DFT results

Ca3ZnAl3Ge2 [P-62m, No. 189], (10-10) face, film 18.1 angstroms in thickness | r2SCAN | mean distance to the nearest neighbour 2.777 Å | distance between the film's outermost nuclei 17.27 Å | shortest distance between two atoms 2.614 Å
Hf2PdGe2 [P4/mbm, No. 127], (100) face, film 13.1 angstroms in thickness | r²SCAN+SOC | surface energy 1.88 J/m²
MgYAl4, (100)-oriented film, ~9 Å slab cut parallel to the {11-20} planes of the hexagonal parent structure | HSE06 | work function 4.09 eV
K5AuCl4 [C2/m, No. 12], (110) face, film 12.6 angstroms in thickness | PET-OMat-S+D3(BJ) (machine-learned potential) | surface energy 0.43 J/m²